Computed values

At the r2SCAN+rVV10 on r2SCAN geometries level, the recoil ejection of HfBr from the surface of m-HfO2(-111) surface, modified from bare by replacing O with 2 Br (0.8 nm⁻²) (HfBr kicked as a unit along the outward surface normal, shared ligands included, bound by 6 Hf-O and 1 Br-Hf bonds, Hf 2.67 Å below the topmost atom, 1.31 nm² supercell, T = 0 K) (remark: not checked against measurements) shows a frozen-atom removal energy (to take neutral HfBr far away with every atom frozen) of 22.17 eV.
According to r²SCAN, the recoil ejection of H from the surface of Si(110) with one chemisorbed hydrogen atom on every atop site (PKA: outermost H, H-Si bonds to the surface: 1, polar angle 50° from the outward normal, random unblocked azimuth, 1.25 nm² cell, 0 K) (remark: this method missed its lab check on differences between elements' cohesive energies) has a frozen-atom removal energy (to take neutral H far away with every atom frozen) of 3.49 eV.
At the r²SCAN level, the recoil ejection of Al from the surface of pristine Al(110) after an uptake of 8.9 O atoms nm⁻² (kick along the outward normal to Al, 2 Al-Al and 4 Al-O bonds to the surface, 0.49 Å below the highest atom, 0.90 nm² cell at 0 K) (remark: this method missed its lab check on differences between elements' cohesive energies) shows a frozen-atom removal energy (to take neutral Al far away with every atom frozen) of 13.20 eV.
According to r2SCAN+rVV10 on r2SCAN geometries, the recoil ejection of H from the surface of (101) face of α-cristobalite SiO2 carrying 4.9 F per nm² and then 0.6 added HF per nm² (H recoil perpendicular to and away from the surface, outermost site, 1 H–O surface bond, cell area 1.63 nm², 0 K) (remark: not checked against measurements) has a frozen-atom removal energy (to take neutral H far away with every atom frozen) of 5.59 eV.
According to r2SCAN+rVV10 on r2SCAN geometries, the recoil ejection of ZnF from the surface of wurtzite ZnO(10-10), initially bare, with O replaced by 2 F at 0.7 per nm² (Zn at z_top − 1.36 Å (z_top = highest atom), ZnF kicked as one unit along the outward normal with its shared ligands, bonded to the surface via 2 Zn-O, 1 Zn-F and 1 F-Zn, A = 1.34 nm², T = 0 K) (remark: not checked against measurements) has a frozen-atom removal energy (to take neutral ZnF far away with every atom frozen) of 6.52 eV.
According to RPBE on r2SCAN geometries, the recoil ejection of Zn from the surface of non-crystalline InGaZnO4 with OH, in reconstructed form (Zn atom 1.66 Å below the topmost atom, with 4 Zn-O bonds to the surface, recoil along the outward surface normal, 1.16 nm² cell, 0 K) (remark: not checked against measurements; a learned potential made the glass) has a frozen-atom removal energy (to take neutral Zn far away with every atom frozen) of 6.50 eV.
At the r²SCAN level, the recoil ejection of O from the surface of bare TiN(100) + 8.4 O/nm² (outward normal impulse on an outermost oxygen atom bound to the surface via 2 titanium neighbors, 0.71 nm² simulation cell at 0 K) (remark: not checked against measurements) shows a frozen-atom removal energy (to take neutral O far away with every atom frozen) of 8.74 eV.
According to HSE06 on r2SCAN geometries, the recoil ejection of Al from the surface of non-crystalline Al2O3 with OH, in reconstructed form (Al atom 3.04 Å below the topmost atom, with 4 Al-O bonds to the surface, recoil along the outward surface normal, 1.11 nm² cell, 0 K) (remark: not checked against measurements; a learned potential made the glass) has a frozen-atom removal energy (to take neutral Al far away with every atom frozen) of 16.73 eV.